Calculated properties

crystal  system  method  remark  F 1s binding energy (referenced to the vacuum level of the adsorbate-free surface, calibrated to one measured line) [eV]
F/a-Al2O3 at 7.2 F atoms nm⁻²  surface F atom (bonded to Al; 0.3 Å above the adsorbate-free surface's top heavy atom) beside intact adsorbed EtSH, coverage 0.90 per nm²  HSE06 ΔSCF on r²SCAN+rVV10 geometries  its lab check passed, but had no case like this; one small patch, and a learned potential made the glass; the surface is metastable, as it has a lower form; a bond of the surface opens  691.27
bare Si(100), with buckled dimers (p(2×2))  F atom (bonded to Ta, and to Si of the surface) of intact adsorbed TaF5, coverage 0.85 per nm²  PBEsol ΔSCF on r²SCAN+rVV10 geometries  its lab check passed, but had no case like this; partly dissociated, with a bond stretched by over 18%  691.17
SiO2(101) (α-cristobalite, single SiOH: 4.9 nm⁻²)  F atom (in C2F4; bonded to C; one of 4 alike) of reacted C2F4 (turned into C2HF4O (with OH from the slab, on Si)), coverage 0.61 per nm²  HSE06 ΔSCF on r²SCAN+rVV10 geometries  its lab check passed, but had no case like this; other products may be lower  692.70
bare monoclinic HfO2(001)  F atom (bonded to 2 Hf of the surface) of reacted WF6 (split into F5OW (with O from the slab, on Hf) and F (on Hf)), coverage 0.95 per nm²  HSE06 ΔSCF on r²SCAN+rVV10 geometries  its lab check passed, but had no case like this; the surface is metastable, as it has a lower form; other products may be lower  690.90